We ran r2SCAN meta-GGA on O-vacancy defect near the interface of an amorphous Al2O3 film on amorphous InGa3Zn2O8 (site with 2 Ga and 1 In neighbors in amorphous InGa3Zn2O8, 4.0 Å away from interface 1) (remark: one site in one model; shallow levels aren't counted; a nearby site is lower; a lower state of another sort isn't counted; a lower structure may be missing) and found that its stable charge state at the VBM of amorphous InGa3Zn2O8 is 2 e and its stable charge state at the CBM of amorphous InGa3Zn2O8 is 0.00 e.
We ran HSE06 hybrid DFT on a Ga vacancy near the interface of amorphous HfO2 on amorphous InGa3Zn2O8 (3.0 Å into the amorphous InGa3Zn2O8 from interface 1) (remark: one site in one model; shallow levels aren't counted; the defect moves or rebonds away from this site; includes a wider rearrangement of the stack) and found that its stable charge state at the VBM of amorphous InGa3Zn2O8 is 3 e and its stable charge state at the CBM of amorphous InGa3Zn2O8 is -3 e.